Q: What does HSE06//r2SCAN+rVV10 give for the reaction O(surface) + F2(g) → 2 F(surface) + 1/2 O2(g) on reconstructed fluorinated monoclinic ZrO2(-111) surface bearing F, after replacement of 3.0 O atoms per nm² with 2 F each (1.33 nm² supercell) (remark: not checked against measurements; a rebuilt layer, which a real surface needn't reach)?
A: The mean reaction energy (from zero up to this coverage) is -4.33 eV.

Q: What does RPBE//r2SCAN+rVV10 give for the reaction H(surface) + 1/2 F2(g) → F(surface) + 1/2 H2(g) on Si0.5Ge0.5(100)-(2×1) with one H per dimer atom, after substituting F for 1.6 H per nm² (1.23 nm² supercell) (remark: r2SCAN+rVV10 missed its lab check on metals; one random arrangement of the alloy)?
A: The mean reaction energy (from zero up to this coverage) is -3.56 eV.

Task: estimate the rev-vdW-DF2//r2SCAN+rVV10 result for the reaction OH(surface) + HF(g) → F(surface) + H2O(g) on a-SiO2 with surface OH (rearranged structure) after OH → F exchange at 0.7 sites/nm² (1.45 nm² supercell) (remark: not checked against measurements; one patch of a glass that a learned potential made).
Answer: mean reaction energy (from zero up to this coverage) -0.34 eV

Task: estimate the RPBE//r2SCAN+rVV10 result for the reaction 1/2 H2(g) → H(surface) on H-covered Ir(111) at a coverage of 7.9 H atoms/nm², starting from the clean surface (0.76 nm² supercell) (remark: r2SCAN+rVV10 missed its lab check).
Answer: mean reaction energy (from zero up to this coverage) -0.31 eV and mean reaction energy (from 5.2 per nm² up to this coverage) -0.23 eV

Q: What does rev-vdW-DF2//r2SCAN+rVV10 give for the reaction O(g) → O(surface) on initially bare Al(100), after adsorbing 25.1 O per nm² (1.27 nm² cell) (remark: r2SCAN+rVV10 missed its lab check; a rebuilt layer, which a real surface needn't reach)?
A: The mean reaction energy (from zero up to this coverage) is -8.10 eV.

Task: estimate the RPBE//r2SCAN+rVV10 result for the reaction O(g) → O(surface) on initially bare Cu(111), after adsorbing 18.2 O per nm² (0.66 nm² cell) (remark: r2SCAN+rVV10 missed its lab check; a rebuilt layer, which a real surface needn't reach; r2SCAN+rVV10's magnetism here may be an artefact).
Answer: mean reaction energy (from zero up to this coverage) -3.78 eV

Task: estimate the HSE06//r2SCAN+rVV10 result for the reaction O(surface) + H2S(g) → S(surface) + H2O(g) on rearranged form of bare monoclinic HfO2(001), after replacing 8.5 O per nm² by S (1.05 nm² cell) (remark: not checked against measurements; a rebuilt layer, which a real surface needn't reach).
Answer: mean reaction energy (from zero up to this coverage) 0.24 eV and mean reaction energy (from 5.7 per nm² up to this coverage) 0.80 eV

Q: What does RPBE//r2SCAN+rVV10 give for the reaction O(g) → O(surface) on O-covered Ru(10-10) at a coverage of 4.4 O atoms/nm², starting from the clean surface (0.92 nm² supercell) (remark: r2SCAN+rVV10 missed its lab check; r2SCAN+rVV10's magnetism here may be an artefact)?
A: The mean reaction energy (from zero up to this coverage) is -5.32 eV.

Task: estimate the RPBE//r2SCAN+rVV10 result for the reaction N(surface) + 3 HF(g) → 3 F(surface) + NH3(g) on rearranged clean β-Si3N4(0001) following N → 3 F substitution at 1.3 sites/nm² (1.50 nm² supercell) (remark: not checked against measurements; a rebuilt layer, which a real surface needn't reach; its edge-sharing tetrahedra may be unusually reactive).
Answer: mean reaction energy (from zero up to this coverage) -7.70 eV and mean reaction energy (from 0.7 per nm² up to this coverage) -8.37 eV

Task: estimate the rev-vdW-DF2//r2SCAN+rVV10 result for the reaction 1/2 F2(g) → F(surface) on germanium (100) surface, initially bare with p(2×2) buckled dimers, with 15.6 × 10¹⁴ F atoms/cm² adsorbed (1.28 nm² supercell) (remark: r2SCAN+rVV10 missed its lab check on metals; a rebuilt layer, which a real surface needn't reach).
Answer: mean reaction energy (from zero up to this coverage) -3.27 eV and mean reaction energy (from 12.5 per nm² up to this coverage) -3.08 eV

Q: What does rev-vdW-DF2//r2SCAN+rVV10 give for the reaction 1/2 Cl2(g) → Cl(surface) on silicon (100) surface, initially bare with p(2×2) buckled dimers, with 1.7 × 10¹⁴ Cl atoms/cm² adsorbed (1.18 nm² supercell) (remark: r2SCAN+rVV10 missed its lab check on metals)?
A: The mean reaction energy (from zero up to this coverage) is -2.60 eV.

Q: What does RPBE//r2SCAN+rVV10 give for the reaction HF(g) → HF(surface, split or whole) on HF/TiO2(110) (rutile, 7.8 molecules nm⁻² adsorbed on the clean surface) (1.15 nm² supercell) (remark: not checked against measurements; a rebuilt layer, which a real surface needn't reach; sensitive to the slab's thickness)?
A: The mean reaction energy (from zero up to this coverage) is -0.63 eV and the mean reaction energy (from 5.2 per nm² up to this coverage) is -0.22 eV.

Q: What does r2SCAN+rVV10 give for the reaction OH(surface) + 1/2 Cl2(g) → Cl(surface) + 1/2 O2(g) + 1/2 H2(g) on a-Al2O3 with surface OH (rearranged structure) after OH → Cl exchange at 0.9 sites/nm² (1.11 nm² supercell) (remark: not checked against measurements; one patch of a glass that a learned potential made)?
A: The mean reaction energy (from zero up to this coverage) is 1.14 eV.

Q: What does RPBE//r2SCAN+rVV10 give for the reaction HCl(g) → HCl(surface, split or whole) on AlN(10-10), with one OH on each top Al and one H on each top N, after adsorbing 4.3 HCl per nm² (0.93 nm² supercell) (remark: not checked against measurements; a rebuilt layer, which a real surface needn't reach; the starting surface has a lower form)?
A: The mean reaction energy (from zero up to this coverage) is -0.67 eV and the mean reaction energy (from 2.2 per nm² up to this coverage) is -0.66 eV.

Q: What does r2SCAN+rVV10 give for the reaction 1/2 H2(g) → H(surface) on H-adsorbed wurtzite ZnO(10-10) (1.5 atoms/nm², initially bare) (1.34 nm² supercell) (remark: not checked against measurements)?
A: The mean reaction energy (from zero up to this coverage) is -0.30 eV.

Task: estimate the (RPA+rSE)@PBEsol//r2SCAN+rVV10 result for the reaction O(surface) + 2 HCl(g) → 2 Cl(surface) + H2O(g) on initially bare bixbyite In2O3(111), after replacing 3.4 O per nm² by 2 Cl each (1.78 nm² cell) (remark: not checked against measurements; a rebuilt layer, which a real surface needn't reach).
Answer: mean reaction energy (from zero up to this coverage) -2.06 eV